Relaxed structures from a DFT study of a Si vacancy near the interface of SiO2 on Si0.75Ge0.25(110) strained to Si

They can include metastable forms and reference structures, such as a clean host or a free molecule. Learned potentials proposed many of the starting structures, and made any amorphous part.

A periodic cell (Ge48H12O146Si255, charge -2), relaxed in HSE06:
461
Lattice="10.8886 11.5491 0 -10.8886 11.5491 0 -0.1192 0.8476 31.2664" pbc="T T T"
Si 1.507 4.095 0.555
Si -2.919 6.087 0.637
Si -9.388 11.872 0.649
Si 1.503 11.874 0.645
Si 1.515 15.65 0.558
Si -2.922 17.635 0.639
Si 2.861 6.041 0.685
Si 1.468 7.907 0.668
Si -8.157 9.884 0.734
Si 2.733 9.885 0.736
Si -2.951 13.723 0.662
Si 7.938 13.72 0.661
Si 2.867 17.594 0.689
Si 1.467 19.454 0.667
Si -4.177 8.042 0.847
Si -2.82 9.947 0.813
Si 8.062 9.945 0.813
Si -7.986 13.756 0.8
Si 2.904 13.757 0.798
Si 6.708 8.039 0.856
Si -4.257 11.779 0.877
Si 6.627 11.779 0.874
Si -4.203 15.694 0.858
Si 6.689 15.693 0.854
Si 0.002 0.306 2.524
Si -1.39 2.208 2.476
Si 0.02 4.127 2.466
Si -1.394 6.028 2.471
Si 0.003 11.857 2.519
Si -1.389 13.758 2.476
Si 0.019 15.678 2.464
Si -1.398 17.577 2.475
Ge 0.017 7.955 2.584
Si -1.349 9.929 2.624
Ge 0.013 19.505 2.582
Si -1.353 21.479 2.625
Si 4.023 6.049 2.723
Si -6.897 9.909 2.717
Si 3.992 9.908 2.72
Si 4.03 17.602 2.723
Ge -5.49 8 2.804
Ge 5.395 7.995 2.812
Si -5.541 11.802 2.803
Si 5.347 11.801 2.803
Si -6.84 13.734 2.81
Si 4.052 13.735 2.806
Ge -5.484 15.679 2.832
Ge 5.409 15.68 2.828
Si 1.282 4.165 4.502
Si -2.681 6.049 4.502
Si -2.726 13.747 4.479
Si 8.162 13.746 4.478
Si 1.285 15.716 4.497
Si -2.687 17.595 4.508
Si 2.669 6.049 4.618
Si 1.3 7.945 4.626
Ge -2.699 9.909 4.611
Ge 8.185 9.906 4.615
Si -9.655 11.82 4.558
Si -4.101 11.843 4.632
Si 1.237 11.821 4.553
Si 6.786 11.843 4.632
Si 2.669 17.601 4.612
Si 1.298 19.496 4.623
Si -4.059 7.948 4.681
Si 6.824 7.945 4.692
Ge -8.243 9.906 4.655
Ge 2.646 9.903 4.658
Ge -8.279 13.752 4.665
Ge 2.611 13.753 4.659
Si -4.031 15.682 4.68
Si 6.863 15.685 4.674
Si -0.039 0.242 6.525
Ge -1.422 2.17 6.49
Ge -0.017 4.152 6.512
Si 4.078 6.042 6.523
Si -1.388 6.092 6.471
Si -0.033 11.792 6.52
Ge -1.42 13.718 6.491
Ge -0.018 15.703 6.504
Si -1.392 17.64 6.478
Si 4.083 17.597 6.511
Si -5.451 7.975 6.579
Si -0.021 7.981 6.566
Si 5.434 7.969 6.593
Si -6.802 9.902 6.577
Si -1.372 9.89 6.591
Si 4.087 9.898 6.582
Si -5.426 11.81 6.574
Si 5.46 11.806 6.573
Ge -6.817 13.755 6.614
Ge 4.08 13.759 6.602
Si -5.42 15.694 6.572
Si 5.473 15.699 6.563
Si -0.027 19.531 6.561
Si -1.379 21.438 6.598
Ge -2.758 6.065 8.429
Ge -2.766 17.613 8.437
Si 1.33 4.106 8.506
Ge 2.719 6.047 8.498
Si -4.135 8.01 8.529
Si 1.343 7.997 8.493
Si -8.149 9.878 8.51
Si -2.738 9.901 8.506
Si 2.748 9.871 8.519
Si 8.142 9.894 8.516
Ge -9.555 11.811 8.495
Si -4.095 11.817 8.502
Ge 1.353 11.814 8.48
Si 6.79 11.813 8.502
Si -2.761 13.74 8.477
Si 8.122 13.736 8.473
Si 2.705 13.771 8.543
Si -4.115 15.651 8.507
Si 1.339 15.66 8.49
Si 6.779 15.654 8.494
Ge 2.72 17.606 8.482
Si 1.337 19.552 8.485
Si 6.744 8.005 8.553
Si -8.194 13.768 8.557
Si -1.404 2.185 10.392
Si -0.011 4.073 10.437
Ge -1.334 6.059 10.402
Si -1.366 9.896 10.418
Si -0.027 11.817 10.444
Si -1.39 13.735 10.395
Si -0.009 15.638 10.416
Ge -1.344 17.619 10.415
Si 4.088 17.642 10.434
Si 0.017 19.576 10.439
Si 4.071 6.083 10.465
Si -5.451 7.995 10.482
Si 0.031 8.018 10.45
Si 5.425 7.977 10.511
Si -6.849 9.865 10.472
Si 4.041 9.86 10.492
Ge -5.484 11.824 10.456
Ge 5.417 11.813 10.465
Si -6.887 13.756 10.493
Si 4.019 13.751 10.473
Ge -5.472 15.675 10.472
Ge 5.423 15.675 10.459
Si -1.407 21.433 10.453
Si -0.054 23.357 10.464
Si -2.747 13.747 12.316
Si 8.171 13.753 12.34
Si 1.331 15.655 12.35
Si 1.271 4.105 12.41
Ge 2.658 6.038 12.379
Ge -2.734 6.06 12.391
Si -4.124 7.998 12.427
Si 1.307 8.01 12.437
Si -8.177 9.911 12.415
Ge -2.706 9.907 12.395
Si 2.71 9.886 12.433
Ge 8.114 9.86 12.441
Si -9.536 11.817 12.366
Si -4.098 11.838 12.403
Si 1.358 11.799 12.361
Si 6.797 11.846 12.424
Si 2.685 13.734 12.399
Si -8.217 13.761 12.423
Si -4.094 15.647 12.417
Si 6.806 15.646 12.395
Ge -2.757 17.611 12.402
Ge 2.686 17.622 12.357
Si 1.316 19.579 12.407
Si 6.654 7.937 12.526
Ge -1.256 2.341 14.228
Ge -1.348 13.772 14.238
Si -1.288 6.05 14.269
Si -5.457 11.826 14.318
Ge 0.027 11.785 14.346
Si 5.421 11.796 14.325
Si -6.811 13.718 14.32
Si 4.077 13.709 14.297
Si -5.467 15.615 14.308
Si 5.449 15.612 14.304
Si 0.019 15.719 14.29
Si -1.35 17.631 14.323
Ge 4.134 17.614 14.324
Si -5.44 8.041 14.383
Si 0.019 7.976 14.416
Si -1.365 9.847 14.377
Si -6.83 9.923 14.369
Si 4.014 9.889 14.419
Si -0.015 19.55 14.356
Si -1.387 21.439 14.395
Ge 0.03 23.384 14.356
Si 0.209 4.25 14.505
Ge 3.83 5.856 14.522
Si 5.25 7.889 14.486
Ge -2.758 6.084 16.146
Si 1.497 15.675 16.125
Si 8.048 9.888 16.249
Si -4.107 11.818 16.239
Si 6.789 11.842 16.233
Si 2.798 13.727 16.25
Ge -2.682 13.751 16.245
Ge 8.269 13.756 16.212
Si 6.81 15.652 16.201
Ge -2.832 17.601 16.198
Si -2.778 9.914 16.254
Si -8.148 10.03 16.342
Si 1.382 11.842 16.32
Si -9.432 12.032 16.287
Si -8.046 14.007 16.282
Si -4.159 15.626 16.251
Si 2.77 17.614 16.266
Ge 1.358 19.584 16.343
Si 2.293 4.918 16.412
Ge 1.452 7.718 16.375
Si -4.167 8.024 16.372
Si 6.635 7.992 16.398
Si 2.64 9.849 16.357
Si 0.47 4.43 17.893
Si -0.978 2.463 17.973
Si -1.274 6.035 17.973
Si 0.21 15.776 18.021
Si -1.348 17.522 18.025
Si 3.873 5.797 18.101
Si -1.189 13.901 18.127
Si -1.443 21.585 18.109
Si -0.154 8.055 18.182
Si -1.443 9.999 18.164
Si -5.398 11.786 18.202
Si -0.013 11.848 18.227
Si 5.448 11.751 18.166
Si -6.701 13.709 18.196
Si 4.172 13.729 18.179
Si 5.552 15.63 18.17
Si 4.11 17.5 18.193
Si -0.209 19.57 18.197
Si 0.047 23.428 18.167
Si 5.14 7.834 18.3
Si -5.586 7.946 18.341
Si 3.956 9.941 18.332
Si -6.865 9.984 18.348
Si -5.408 15.646 18.254
O -1.899 2.921 19.266
O -2.158 5.599 19.308
H -7.629 13.693 19.37
H 3.264 13.757 19.364
O -2.204 14.323 19.357
O 1.057 15.915 19.448
O -2.203 17.075 19.372
O 0.986 4.44 19.497
O 8.605 10.17 19.528
O -4.431 11.721 19.537
O 6.428 11.691 19.493
O 6.587 15.599 19.462
O 3.162 5.905 19.598
O -2.315 10.143 19.567
O -10.011 11.611 19.57
O 0.873 11.659 19.607
O -4.43 15.693 19.591
O 3.2 17.446 19.564
O -7.748 10.285 19.727
O 3.11 10.287 19.729
Si -2.732 4.184 19.828
O 5.92 7.567 19.766
O -4.781 7.708 19.786
Si -2.857 15.694 19.914
Si 1.906 5.377 20.444
Si 7.435 10.834 20.407
Si 1.941 16.89 20.391
Si 0.281 7.966 20.472
Si -9.107 10.676 20.529
Si 1.762 10.686 20.547
Si -3.428 10.873 20.46
Si 0.305 19.5 20.468
O 1.085 18.145 20.931
O 1.079 6.645 21.006
O 1.023 9.323 20.978
O 1.076 20.839 20.958
H -1.035 7.956 21.139
O 6.68 9.633 21.187
H -1.002 19.491 21.152
Si 6.057 8.142 21.262
Si -4.751 8.21 21.31
O -4.19 9.723 21.313
O -2.53 4.141 21.411
O -2.793 11.915 21.523
O 8.041 11.87 21.491
O -2.55 15.651 21.478
O 2.43 4.54 21.722
O 2.45 16.066 21.677
O -8.933 11.477 21.918
O 1.962 11.482 21.938
O -6.228 8.243 21.994
O 4.611 8.25 21.999
O -3.888 7.226 22.289
O -3.947 18.745 22.271
O 4.921 15.537 22.536
O -7.842 13.671 22.591
O 3.073 13.665 22.597
O -5.975 15.526 22.572
Si -7.574 15.254 22.743
Si 3.329 15.251 22.724
Si -2.148 4.602 22.882
Si -2.161 16.155 22.931
O -1.689 6.16 22.999
Si -3.194 12.397 23.006
Si 7.66 12.375 22.971
O -4.305 13.56 23.009
O 6.575 13.563 22.97
O -1.726 17.722 22.99
Si -8.838 12.527 23.134
Si 2.065 12.534 23.149
O -0.941 3.709 23.453
Si -2.773 7.269 23.476
Si 6.069 14.977 23.542
O -0.925 15.299 23.496
Si -2.827 18.82 23.457
O 0.661 1.653 23.626
Si 4.435 8.348 23.598
Si -6.417 8.354 23.594
O 0.688 13.24 23.637
Si -4.825 14.971 23.578
O -2.507 20.412 23.625
O -3.533 4.389 23.719
O -2.45 8.86 23.669
O 6.97 11.158 23.748
O -3.852 11.166 23.788
O 8.983 12.821 23.758
O -1.879 12.862 23.793
O -3.541 15.937 23.774
O -7.649 9.306 23.968
O 3.201 9.295 23.982
Si -0.716 2.274 24.163
O 4.097 6.879 24.213
Si -0.686 13.857 24.19
O 4.116 18.438 24.206
O 2.926 4.057 24.287
O -5.044 8.923 24.251
O 5.808 8.915 24.256
O 2.935 15.625 24.261
Si -3.638 9.713 24.406
Si 7.208 9.715 24.383
O -8.229 11.786 24.447
O 2.664 11.79 24.464
H 0.427 9.197 24.623
H 0.455 20.699 24.669
O 0.813 21.567 24.845
O 0.794 10.042 24.881
O -3.049 6.835 25.036
Si -8.484 10.272 24.958
Si 2.39 10.277 24.975
O -5.543 14.839 25.036
O 5.351 14.853 25.002
O -3.06 18.402 25.033
Si 3.909 15.367 25.535
Si -6.986 15.358 25.558
Si 3.602 6.705 25.746
Si 3.609 18.263 25.736
O -0.8 2.517 25.775
O -0.762 14.091 25.802
O 2 6.954 25.864
O 7.6 9.948 25.934
O 2.006 18.517 25.851
O -3.278 9.932 25.966
O -0.6 7.133 26.139
O -0.6 18.694 26.129
O -1.836 4.87 26.337
O 4.011 5.245 26.307
Si -2.082 6.465 26.281
O -1.836 16.434 26.339
O 4.013 16.799 26.292
Si -2.086 18.03 26.275
O -7.986 10.047 26.491
O 2.896 10.05 26.503
H -4.22 12.261 26.465
H 6.657 12.267 26.467
O -7.605 14.243 26.533
O 3.289 14.253 26.512
O 4.36 7.848 26.585
O -6.518 7.852 26.577
Si 0.803 7.043 26.941
Si 0.807 18.6 26.929
Si -1.426 3.433 26.951
Si -4.1 10.9 26.985
Si 6.783 10.901 26.972
Si -1.421 15.002 26.964
O -5.549 10.265 27.207
O 5.338 10.258 27.198
Si -6.799 9.281 27.279
Si 4.085 9.279 27.282
O -2.761 7.032 27.631
O -2.76 18.592 27.63
O 8.143 14.349 27.656
O -2.744 14.361 27.655
O -9.487 12.865 27.819
O 1.405 12.874 27.808
O 0.887 5.786 27.925
O 1.004 8.323 27.891
Si 2.677 13.855 27.939
O 0.895 17.34 27.907
O 1.006 19.876 27.884
Si -8.217 13.846 27.958
O -0.388 3.597 28.185
O -0.396 15.168 28.207
O -3.375 10.919 28.427
O 7.515 10.906 28.411
O 9.895 12.042 28.575
O -0.989 12.051 28.573
O 2.189 3.647 28.713
O -1.191 9.456 28.737
O 2.194 15.205 28.695
O -1.19 20.996 28.737
Si 0.803 4.47 28.827
O -7.022 8.887 28.838
O 3.867 8.893 28.844
O 3.77 13.07 28.84
Si 0.813 16.033 28.824
O -3.49 4.961 28.944
O -7.124 13.062 28.857
O -3.499 16.516 28.94
Si -3.46 6.558 29
Si -10.321 12.131 28.985
Si 0.574 12.138 28.977
Si -3.42 14.921 29.017
Si 7.473 14.915 29.019
Si -3.461 18.113 28.998
O -4.969 7.143 29.088
Si 0.372 9.202 29.069
O 1.137 10.627 29.132
Si -1.937 10.844 29.104
Si 8.947 10.833 29.1
O -4.941 14.41 29.11
O 5.95 14.412 29.111
O -4.968 18.702 29.089
Si 0.373 20.745 29.069
O 1.134 22.172 29.142
Si -6.12 7.995 29.851
Si 4.767 7.997 29.855
Si -6.076 13.636 29.942
Si 4.81 13.638 29.936
O -2.575 6.997 30.296
O -2.57 14.488 30.337
O 8.323 14.479 30.337
O -2.576 18.545 30.298
O 0.558 4.846 30.38
O -10.202 12.878 30.416
O 0.699 12.883 30.408
O 0.579 16.415 30.376
O 0.5 8.535 30.531
O 0.504 20.072 30.528
O 3.779 6.995 30.659
O -2.045 10.937 30.705
O 8.83 10.925 30.7
O 3.781 18.547 30.66
O -5.366 12.477 30.81
O 5.517 12.478 30.807
O -5.367 9.002 30.86
O 5.515 9.001 30.872
H -7.33 10.753 30.863
H 3.561 10.755 30.865
O -6.894 14.613 30.935
O 3.989 14.614 30.926
H -5.296 16.577 31.007
H 5.595 16.577 31.004
